Simulation summary

HISS predicts that Br on the O site (Br_O) in low quartz (SiO₂) (spin magnetic moments of 1 and 0 μB in charge states 0 and -1, respectively) (remark: such values missed their lab check) has an E(q = 0, R_eq of q = -1) − E(q = 0, R_eq of q = 0) of 2.85 eV, an electron–phonon coupling strength (Huang–Rhys factor) in charge state 0, from the geometry of charge state -1 of 120, an effective phonon energy ħΩ in charge state 0, along the 0/-1 configuration coordinate of 21 meV, an E(q = -1, R_eq of q = 0) − E(q = -1, R_eq of q = -1) of 1.97 eV, an electron–phonon coupling strength (Huang–Rhys factor) in charge state -1, from the geometry of charge state 0 of 66 and an effective phonon energy ħΩ in charge state -1, along the 0/-1 configuration coordinate of 26 meV.
HSE06 predicts that Br on the O site (Br_O) in monoclinic HfO₂ (on O bonded to 3 Hf at 2.08 Å on average, magnetization 0 μB per cell at charge +1 and 1 μB per cell at charge 0) (remark: from an extrapolated curve; such values missed their lab check) has an E(q = 0, R_eq of q = +1) − E(q = 0, R_eq of q = 0) of 0.68 eV and an electron–phonon coupling strength (Huang–Rhys factor) in charge state 0, from the geometry of charge state +1 of 17.
r²SCAN predicts that a H–O defect pair (Hᵢ–Oᵢ) in Si (spin magnetic moments of 0 and 1 μB in charge states +1 and 0, respectively) (remark: one charge is never the lowest (negative U); such values missed their lab check) has an E(q = +1, R_eq of q = 0) − E(q = +1, R_eq of q = +1) of 0.06 eV, an electron–phonon coupling strength (Huang–Rhys factor) in charge state +1, from the geometry of charge state 0 of 1.9, an effective phonon energy ħΩ in charge state +1, along the +1/0 configuration coordinate of 29 meV, an E(q = 0, R_eq of q = +1) − E(q = 0, R_eq of q = 0) of 0.04 eV, an electron–phonon coupling strength (Huang–Rhys factor) in charge state 0, from the geometry of charge state +1 of 1.7 and an effective phonon energy ħΩ in charge state 0, along the +1/0 configuration coordinate of 23 meV.
DD-r²SCAN predicts that As on the Si site (As_Si) in beta-Si₃N₄ (M_tot = 1 μ_B at q = 0, M_tot = 0 μ_B at q = -1, metastable state at q = -1) (remark: one charge is never the lowest (negative U); such values missed their lab check) has an E(q = 0, R_eq of q = -1) − E(q = 0, R_eq of q = 0) of 1.49 eV and an E(q = -1, R_eq of q = 0) − E(q = -1, R_eq of q = -1) of 1.37 eV.